Calculated properties

FeRh3Al2 (#123), +3% strain along the [100] axis, no transverse cell relaxation / optPBE-vdW / mean density of states in a window of roughly ±0.2 eV centred on E_F 0.584 states/eV per atom / near-E_F spin polarization -64.49 % / maximum spin magnetic moment on a single atom 3.160 μ_B / strain energy per atom 9.371 meV/atom / σ_uniaxial (tensile > 0) 7.151 GPa
Ti4Al3 (#191) / MS0 / mean density of states in a window of roughly ±0.2 eV centred on E_F 0.513 states/eV per atom
Mg4Zn3In (#123) / vdW-DF-C09 / mean density of states in a window of roughly ±0.2 eV centred on E_F 0.327 states/eV per atom
NiGe (#198) / vdW-DF-cx (remark: doubtful: the average over energy may be far from the value at the Fermi level itself, and can even change the other way) / mean density of states in a window of roughly ±0.2 eV centred on E_F 0.426 states/eV per atom
B1 NbC, ε_[111] = +1.5%, uniaxial / HSE06 / mean density of states in a window of roughly ±0.2 eV centred on E_F 0.288 states/eV per atom / Fermi velocity averaged over the Fermi surface 10.21 10⁵ m/s / strain energy per atom 4.142 meV/atom / σ_uniaxial (tensile > 0) 7.642 GPa
Sc3HfZn4 (#123) / r2SCAN+SOC / mean density of states in a window of roughly ±0.2 eV centred on E_F 0.752 states/eV per atom
TiPt2Se6 (#164), P = 8 GPa / optB86b-vdW / mean density of states in a window of roughly ±0.2 eV centred on E_F 0.294 states/eV per atom
Rh3ZnGa2 (#123) / r2SCAN / mean density of states in a window of roughly ±0.2 eV centred on E_F 0.210 states/eV per atom